1. a-InGaZnO4 (low density, 5.24 g/cc), Zn atom (bonded to 4 O; 2.21 Å from the defect) at an O vacancy (charge +2; the missing O was bonded to 1 In and 2 Zn; nearest metals Zn at 2.2 Å, In at 2.4 Å, Zn at 3.0 Å, Ga at 3.1 Å and Ga at 3.2 Å): HSE06 on r²SCAN geometries (remark: such values missed their lab check; a learned potential made the glass) quadrupole coupling C_Q of ⁶⁷Zn 31.1 MHz